Computed values

Li4GeS2O2 (space group Cmcm)
functional: vdW-DF
remark: doubtful: the cell and its end members may not have kept one structure
mixing energy relative to Li4GeO4 and Li4GeS4 in the Cmcm structure: 86.74 meV per atom